First-principles data

crystal  symmetry  system  functional  remark  result  experiment
BiSc2SbO8  Cmmm  (010) surface plane, film thickness 6.9 Å  DFT (r2SCAN)  -  surface energy 0.7 J/m²  -
Y2SbTe  R-3m  neutral Te-on-Sb antisite, 28-atom cell  DFT (PBEsol)  -  density of states within about 0.4 eV of the Fermi level 0.404 states/eV per atom  -
InPd2La3Mg3  P-62m  (10-10) surface plane, film thickness 6.5 Å  DFT (PBEsol)  -  work function 2.8 eV  -
InTe  R-3m  sheet, 1 layer  r²SCAN+D4+SOC  -  ionization potential 5.5 eV  -
ordered Sn0.5Ge0.5  P-4m2  substitutional Si impurity at the Sn site (SiSn) (site 1 of 2), substituted fraction x = 1/16  DFT-LDA  -  density of states within about 0.4 eV of the Fermi level 0.096 states/eV per atom  -
CuFe2Sc3  P4/mmm  -  DFT (r2SCAN)  -  lattice constant a 3.160 Å; lattice constant c 9.406 Å; density 5.482 g/cm³; mean distance to the nearest neighbour 2.684 Å; mean distance from Sc to its 13 nearest neighbours 2.879 Å  -
AgLaBaS3  P21/m  (010) surface plane, film thickness 8.5 Å  DFT (PBEsol)  -  ionization potential 4.6 eV  -
ordered inverse spinel TiZn2O4  -  substitutional Fe impurity at the Zn site (FeZn) (4-fold site), substituted fraction x = 1/8  GW (G0W0 from r²SCAN)  -  calculated gap between filled and empty levels 1.438 eV  -
K2Sn3Te5  C2/m  (100) surface, 6.8 Å film  DFT (PBEsol)  -  electron affinity 3.4 eV  -
Sb3Te2  R-3m  substitutional I impurity at the Te site (ITe), substituted fraction x = 1/26  r²SCAN+D4  -  substitution energy -0.7 eV  -
ordered Ba0.5Sr0.25Ca0.25Te  P2/m  substitutional Bi impurity at the Te site (BiTe) (next to 3 Ba, 2 Ca and 1 Sr), substituted fraction x = 1/16  DFT (r2SCAN)  -  lattice constant a 8.388 Å; lattice constant b 4.831 Å; lattice constant c 8.297 Å; mean distance from the doped site to its 6 nearest neighbours 3.462 Å; change in volume per atom 0.498 %  -
Cu5AgCo  P1  substitutional Fe impurity at the Cu site (FeCu) (next to 1 Ag, 1 Co and 10 Cu), substituted fraction x = 1/20  DFT (r2SCAN)  doubtful: the run may have ended in a false, metastable or unconverged electronic or spin state  substitution energy 0.7 eV  -
BaAg2SiSe2Te2  C2  (100) surface, 11.0 Å film  hybrid DFT (HSE06)  doubtful: the cells may differ in a second way, such as a distortion that only some of them made, so their differences needn't come from the stated change  calculated band gap 2.0 eV  -
Co2Al3Si  Fd-3m  neutral C interstitial, 24-atom cell  DFT-LDA  -  density of states within about 0.4 eV of the Fermi level 0.455 states/eV per atom  -
FeTi4  I4/m  (100) surface plane, film thickness 14.1 Å  MS-PBEl  -  work function 3.6 eV  -
ordered Hf2CSi0.5Ge0.5  P-6m2  -  DFT (PBEsol)  -  volume 15 Å³ per atom  -
V3LiO8  P21/m  substitutional P impurity at the vanadium site (P_{V}) (5-fold site), substituted fraction x = 1/12  DFT (PBEsol)  -  calculated widest gap near the Fermi level 1.438 eV; calculated gap between filled and empty levels 1.438 eV  -
Ca5Ir3O12  P-62m  Hf substituting for Ir, 1 in 6  DFT-LDA  -  density of states within about 0.4 eV of the Fermi level 0.568 states/eV per atom  -
CuSiO3  Pmma  Se substituting for O (2-fold site), 1 in 18  r²SCAN+D3(BJ)  not the ground state  lattice constant a 8.728 Å; lattice constant b 2.883 Å; lattice constant c 4.951 Å; mean distance from the doped site to its 2 nearest neighbours 2.216 Å; change in volume per atom 10.80 %  -
YAgIn  P-62m  -  PET-OMat-S (machine-learned potential)  -  shear modulus (Hill average) 32.81 GPa; Young's modulus (Hill average) 84.85 GPa; elastic constant C11 110.7 GPa; elastic constant C12 41.38 GPa; elastic constant C13 57.06 GPa; elastic constant C33 84.05 GPa  -
Al7NAs6  R3  substitutional Mg impurity at the Al site (MgAl) (site 1 of 3), substituted fraction x = 1/21  mBJ  doubtful: the moment doesn't fit the electron count, so bands are partly filled on this k-mesh  calculated widest gap near the Fermi level 1.949 eV; calculated gap between filled and empty levels 0.000 eV  -
BiRhCa  Pnma  (100) surface plane, film thickness 3.6 Å  HSEsol  -  calculated smallest direct gap 0.648 eV  -
TaSeTe  P3m1  two-dimensional (2D) nanosheet, 4-layer  rVV10  -  cleavage energy 0.5 J/m²  -
Zr6PtSb2  P31m  As substituting for Sb, 1 in 12  hybrid DFT (HSE06)  -  density of states within about 0.4 eV of the Fermi level 0.492 states/eV per atom  -
RhSrGe2Si  I4mm  -  DFT (r2SCAN)  -  lattice constant a 4.421 Å; lattice constant c 9.945 Å  -
CaAuIn2  Cmcm  (110) surface, 8.4 Å film  DFT (r2SCAN)  -  work function 3.1 eV  -
Y3RuIn3Ge2  P-62m  -  PET-OMAD-S (machine-learned potential)  without LO-TO splitting  highest zone-center phonon frequency 211 cm⁻¹  -
NiPd4Fe4  I4/mmm  (001) surface plane, film thickness 5.4 Å  hybrid DFT (HSE06)  doubtful: it includes the strain energy of another functional's geometry  surface energy 1.6 J/m²  -
GeSi7C7Sn  P3m1  -  AM05  -  density of states within about 0.4 eV of the Fermi level 0.134 states/eV per atom  -
rhombohedral TiBaO3  -  -  DFT (r2SCAN)  -  calculated widest gap near the Fermi level 2.736 eV; calculated gap between filled and empty levels 2.736 eV  TiBaO3 (tetragonal, P4mm): band gap 3.3 eV
SrCsSb  P4/nmm  -  PBEsol+D3(BJ)  -  hole mass (harmonic mean over directions) 0.965 m_e  -
In3AuYb3Ge2  P-62m  (10-10) surface plane, film thickness 6.3 Å  GAM  -  density of states within about 0.2 eV of the Fermi level 0.941 states/eV per atom  -